CsVN2 (space group Fd-3m) by HSE → lowest optical phonon at the zone centre (negative if imaginary) 90.18 cm⁻¹
ordered Zn0.25Hg0.75Se (space group Amm2) by PET-OMAD-S (machine-learned potential) (remark: without LO-TO splitting) → highest zone-center phonon 195 cm⁻¹
Li3Fr2I4Br (space group C2/m) by SOGGA → volume 35.9 Å³ per atom
calcium zinc oxide CaZnO2 (space group P4/mmm) by GW (G₀W₀@PBE) → calculated band gap 1.61 eV